Q: What does r2SCAN give for V₄Fe₂Si₅ [Ibam]?
A: The volume is 12.3 Å³/atom.